DFT results

HSE06 run on beryllium selenide (BeSe) [P4₂/mnm], -2% [001] uniaxial strain finished: atomic volume = 17.7 Å^3/atom
r²SCAN run on MgTaCo₂ [P4/mmm], +0.8% (001) biaxial strain finished: near-Fermi-level density of states (DOS, window half-width ≈ 0.2 eV) = 0.484 states/eV per atom, average Fermi velocity = 3.861 10⁵ m/s, spin polarization near E_F = 33.70 %, maximum atom-resolved spin moment = 1.029 μ_B, energy relative to the unstrained structure = 1.822 meV/atom, ⟨σ_∥⟩ (tension positive) = 2.518 GPa